Calculated properties

r2SCAN+rVV10 run on potassium scandium sulfide (KScS2) (space group R-3m) finished: formation energy per atom = -2.06 eV/atom
r2SCAN+D3 run on barium zinc antimonide (BaZn2Sb2) (space group Pnma) finished: formation energy per atom = -0.66 eV/atom
PBE run on W3Ru4SnB2 (space group P4/mbm) finished: formation energy per atom = -0.08 eV/atom
r2SCAN+U run on Fe8Si3O16 (space group Cm) finished: formation energy per atom = -2.06 eV/atom
PBE run on lithium gadolinium gold oxide (LiGd2AuO6) (space group P2_1/c) finished: formation energy per atom = -2.05 eV/atom
r²SCAN run on LuMgBC2 (space group P4/nmm) finished: formation energy per atom = -0.26 eV/atom
r²SCAN run on Li2ZnO2 (space group Pc) finished: formation energy per atom = -1.80 eV/atom
r2SCAN+U run on Cs2AgCrCl6 (space group R-3m) finished: formation energy per atom = -1.67 eV/atom
r2SCAN+U run on lithium chromium oxide (Li13Cr5O18) (space group C2/c) finished: formation energy per atom = -2.15 eV/atom
r2SCAN+rVV10 run on gadolinium rhodium fluoride (GdRhF6) (space group R-3) finished: formation energy per atom = -3.05 eV/atom
r2SCAN+rVV10 run on ordered PtGe0.5Si0.5Te (space group Cm) finished: formation energy per atom = -0.50 eV/atom
r²SCAN run on Zr2FeCo3 intermetallic (space group R-3m) finished: formation energy per atom = -0.22 eV/atom
r²SCAN run on TbAl2 intermetallic (space group P6/mmm) finished: formation energy per atom = -0.56 eV/atom
PBE run on Ag2MnO3 (space group C2/m) finished: formation energy per atom = -0.84 eV/atom
r²SCAN run on V2SbO6 (space group P4_2/mnm) finished: formation energy per atom = -2.26 eV/atom
r2SCAN+rVV10 run on Rb2SeBr6 (space group Fm-3m) finished: formation energy per atom = -1.06 eV/atom
r2SCAN+U run on WF4 (space group Fmmm) finished: formation energy per atom = -2.59 eV/atom
r²SCAN run on GeH (space group I2_13) finished: formation energy per atom = 0.12 eV/atom
r²SCAN run on gadolinium hafnium ruthenium boride (GdHfRu6B4) (space group Pmmm) finished: formation energy per atom = -0.49 eV/atom
r2SCAN+rVV10 run on protactinium hafnium sulfide (PaHfS4) (space group C2/m) finished: formation energy per atom = -1.76 eV/atom
r2SCAN+rVV10 run on HgB2O3F (space group R-3) finished: formation energy per atom = -2.19 eV/atom
PBE run on lithium iron fluoride (LiFeF3) (space group P-1) finished: formation energy per atom = -2.32 eV/atom
r²SCAN run on Y2Co15Cu2 intermetallic (space group C2/m) finished: formation energy per atom = -0.04 eV/atom
r²SCAN run on strontium chromium oxide (Sr3Cr2O5) (space group Immm) finished: formation energy per atom = -2.62 eV/atom
r2SCAN+rVV10 run on bismuth magnesium telluride (Bi2MgTe4) (space group R-3m) finished: formation energy per atom = -0.47 eV/atom
r2SCAN+D4 run on SbN2S2Cl5 (space group C2/m) finished: formation energy per atom = -0.26 eV/atom
r²SCAN run on cesium copper hydride (CsCuH2) (space group I4/mcm) finished: formation energy per atom = -0.07 eV/atom
r2SCAN+rVV10 run on Li(NH3)Br (space group P2_1/m) finished: formation energy per atom = -0.84 eV/atom
r²SCAN run on lithium chromium arsenide (LiCr2As2) (space group P-4m2) finished: formation energy per atom = -0.27 eV/atom
PBE run on zirconium beryllium hydride (ZrBe2H) (space group P-6m2) finished: formation energy per atom = -0.29 eV/atom
r2SCAN+U run on iron aluminum iridium oxide (FeAlIrO6) (space group P312) finished: formation energy per atom = -1.71 eV/atom
r2SCAN+rVV10 run on RbGeBr3 (space group Pna2_1) finished: formation energy per atom = -1.19 eV/atom